Calculated properties

Formula & Symmetry & Method & Result \\
\hline
HfCo$_3$Al$_2$ & P4/mmm & DFT (r2SCAN) & formation enthalpy -0.43 eV atom⁻¹ \\
Al$_6$Ge$_5$ & R-3c & DFT (r2SCAN) & electron band mass 0.26 m_0 \\
LiCa$_2$LaTe$_4$ & P2/m & r2SCAN+rVV10 & barycentre of the filled part of the Te 5p band referenced to the valence band edge E$_v$ -1.63 eV \\
Sr$_2$Pd$_3$AuSb$_4$ & P-4m2 & DFT (r2SCAN) & formation enthalpy -0.78 eV atom⁻¹ \\
Zn$_5$Al$_7$ & Pmm2 & DFT (r2SCAN) & C$_{abs}$/V of a small sphere in water (400–700 nm) 4.2 μm²/μm³; C$_{abs}$/V of a small sphere in water (700–1350 nm) 1.1 μm²/μm³ \\
C3H5CdNO2S & P2_12_12_1 & r2SCAN+rVV10 & valence-band separation E$_{v1}$ − E$_{v2}$ 0.00 eV \\
LaY$_4$Mg & P4/mmm & DFT (r2SCAN) & ħω_p (intraband, unscreened) 2.59 eV; lowest of the three principal unscreened plasma energies 1.37 eV; ħω of the lowest plasmon 11.23 eV; LSPR quality factor −ε′/ε″ (λ = 633 nm) 0.08; total solar absorptance of an opaque surface 43 %; fraction of daylight transmitted by a 10-nm-thick film 26 % \\
TlMnCrCl$_6$ & P312 & r2SCAN+U+rVV10 & site-projected magnetic moment of Mn 4.49 μ_B; site-projected magnetic moment of Cr 2.76 μ_B \\
Sc5Zn2Sb & I4/mcm & DFT (r2SCAN) & antimony 5p occupation number per atom 4.1; occupied Sb 5p band center relative to the Fermi level -3.53 eV \\
Ag5GeO4 & P21/c & DFT (r2SCAN) & silver 4d occupation number per atom 9.8; barycentre of the filled part of the Ag 4d band referenced to the valence band edge E$_v$ -2.78 eV; germanium 4s occupation number per atom 0.5; barycentre of the filled part of the Ge 4s band referenced to the valence band edge E$_v$ -7.63 eV; germanium 4p occupation number per atom 1.0; barycentre of the filled part of the Ge 4p band referenced to the valence band edge E$_v$ -4.82 eV \\
chalcocyanite (copper(II) sulfate) & - & DFT (r2SCAN) & elastic constant C$_{44}$ 36.6 GPa; elastic constant C$_{55}$ 50.0 GPa; elastic constant C$_{66}$ 33.7 GPa \\
NaTl2AgSe2 & Ibam & r2SCAN+rVV10 & formation enthalpy -0.54 eV atom⁻¹ \\
SrAuZn$_2$Si & Imm2 & DFT (r2SCAN) & ħω_p (intraband, unscreened) 5.43 eV; lowest of the three principal unscreened plasma energies 4.86 eV; ħω of the lowest plasmon 13.09 eV; LSPR quality factor −ε′/ε″ (λ = 633 nm) 0.16; total solar absorptance of an opaque surface 41 %; fraction of daylight transmitted by a 10-nm-thick film 25 % \\
Y$_5$As$_4$Se & Immm & DFT (r2SCAN) & yttrium 4d occupation number per atom 2.0; arsenic 4s occupation number per atom 1.5; occupied As 4s band center relative to the Fermi level -11.07 eV; arsenic 4p occupation number per atom 4.0; occupied As 4p band center relative to the Fermi level -2.98 eV; selenium 4p occupation number per atom 4.7 \\
BiMn$_2$PtO$_8$ & Cmmm & r2SCAN+U & bismuth 6s occupation number per atom 1.1; occupied Bi 6s band center relative to the Fermi level -10.12 eV; bismuth 6p occupation number per atom 1.0; occupied Bi 6p band center relative to the Fermi level -5.85 eV; manganese 3d occupation number per atom 4.8; occupied Mn 3d band center relative to the Fermi level -4.73 eV \\
KNaPrNbO$_5$ & P4/nmm & r2SCAN shifted to the HSE06 gap & ordinary-ray index of refraction at a wavelength of 589 nm 1.91; n$_c$(589 nm) 1.89 \\